Calculated properties

compound	symmetry	system	functional	surface energy per unit area [J/m²]
YbHg3 intermetallic	#194	(10-10) face, 11.2 Å thick	GGA-PBEsol	0.64